compound, functional, remark, E − E(C2221) [meV per atom]
α-cristobalite SiO2, r2SCAN+rVV10, doubtful: it includes the strain energy of another functional's geometry, -2.13